First-principles data

We ran r2SCAN on HSE06 geometries on the Ge-vacancy pair (Ge_{Al}–V_{N}) in 2H-aluminum nitride (charge -1, spin 1/2, about Cs symmetry, nucleus: N with 3 Al at 1.87 to 1.90 Å and 1 Ge at 2.01 Å, 4.37 Å from the atom with the most spin, mean of 2 alike) (remark: this charge is never the stable one; in a test radical the isotropic part was over 25% off the all-electron value) and found that its isotropic part of the nitrogen-14 hyperfine tensor is 12.5 MHz and its ¹⁴N anisotropic hyperfine constant b (A∥ = a + 2b) is 1.30 MHz.
When the gas-phase dissociative ionization e⁻ + S(OiPr)2 → S(OiPr)⁺ + OiPr + 2 e⁻ is calculated with ωB97M-V//ωB97X-D3(BJ) (remark: not checked against measurements), the thermodynamic threshold energy at 0 K is 11.21 eV.
When an O atom (bonded to C, and to 2 W of the surface) of intact adsorbed butanal on W(110) (clean surface) (coverage 0.88 per nm²) is calculated with r2SCAN on r2SCAN+rVV10 geometries, the O Bader charge (ground state) is -1.13 e, the Q_Bader of O (final state, incl. core-hole charge) is -0.74 e and the adsorbate's uptake of Bader electrons in response to core ionisation (overstates the charge transfer) is 0.63.
We ran hybrid DFT (HSE06) on Ca on Ga's site in wurtzite GaN (P63mc) (charge 0, spin 1/2, about Cs symmetry, nucleus: N with 4 Ga at 1.93 to 1.96 Å, 2.89 Å from the atom with the most spin, mean of 2 alike) and found that its isotropic part of the nitrogen-14 hyperfine tensor is 3.99 MHz, its ¹⁴N anisotropic hyperfine constant b (A∥ = a + 2b) is 3.36 MHz, its ¹⁴N quadrupole coupling constant e²qQ/h is 0.26 MHz, its EFG asymmetry (Vxx − Vyy)/Vzz is 0.41, its net unpaired spin inside the atomic Voronoi polyhedron is 0.059 electrons and its Ns↑ − Ns↓ in the atom's PAW sphere is 0.002 electrons.
When the recoil ejection of Si(OH) from the surface of amorphous Si2N2O with 1.7 NH2, 3.4 OH and 3.4 NH per nm² (kick along the outward normal to the group Si(OH) as a whole, which has 1 Si-O and 2 Si-N bonds to the surface and whose Si lies 2.26 Å below the highest atom, 1.18 nm² cell at 0 K, one trajectory after a recoil of 21.47 eV, the departing fragment being the kicked atoms with any ligands that hung on them, less any that have broken away) is calculated with r2SCAN molecular dynamics (remark: a learned potential made the glass), the sphere-integrated spin magnetization of the escaping fragment at 67.68 fs is 0.33 μ_B, the sphere-integrated spin magnetization of the escaping fragment at 87.48 fs is 0.37 μ_B, the sphere-integrated spin magnetization of the escaping fragment at 105.2 fs is 0.17 μ_B and the sphere-integrated spin magnetization of the escaping fragment at 126.77 fs is 0.28 μ_B.
When RhCl(CO)2* ⟶ Rh(CO)2* + Cl* on a 7.6 nm⁻² I-precovered, Si-terminated RhSi(011) surface (MnP type, b < a < c) (1.58 nm² cell) is calculated with optB88-vdW//rev-vdW-DF2 (remark: the same calculation in rev-vdW-DF2 missed its lab check on clean surfaces' barriers; the saddle is mainly another motion than the bond's breaking; it binds differently on the clean surface), the transition-state destabilization relative to the clean surface, both energies referenced to the gas (positive = less stable) is 3.09 eV.
When the reaction Ti(cyclo[CCHCHCHCH])* → Ti* + cyclo[CCHCHCHCH]* on Si/Ti-terminated C54-TiSi2(131) (axes a < b < c) is calculated with rev-vdW-DF2 (remark: DFT didn't follow the whole path), the length of the breaking Ti-C bond in the transition state is 3.77 angstrom, the transition-state imaginary-mode wavenumber with immobile slab atoms, sign dropped is 23 cm⁻¹, the q_Bader(ads) at the TS is -0.50 e and the ZPE difference between transition state and initial state is -0.05 eV.
When a Ga atom (bonded to 4 O at 1.81 to 1.88 Å) (the lower in coupling of 2 such) in amorphous gallium zinc oxide with an atomic Ga:Zn ratio of 1:2 (defect-free, quenched sample 6) is calculated with LAK on r2SCAN geometries (remark: such values missed their lab check; a learned potential made the glass; the sign means little, as η is near 1), the quadrupole interaction constant C_Q of the ⁷¹Ga nucleus is 12.6 MHz.